orthorhombic Ir-Al compound IrAl6 (No. 63) / r2SCAN / nearest neighbours (Ir–Al): 2.52 Å
tetragonal V-Rh-Ir compound V3RhIr2 (No. 123) / r2SCAN / nearest neighbours (V–Ir): 2.63 Å / nearest neighbours (V–Rh): 2.66 Å
tetragonal copper manganese indium sulfide Cu2MnInS4 (No. 121) / r2SCAN / nearest neighbours (Cu–S): 2.29 Å / nearest neighbours (Mn–S): 2.36 Å / nearest neighbours (In–S): 2.48 Å
rhombohedral lanthanum cobalt hydride LaCoH6 (No. 166) / r2SCAN / nearest neighbours (Co–H): 1.52 Å / nearest neighbours (La–H): 2.51 Å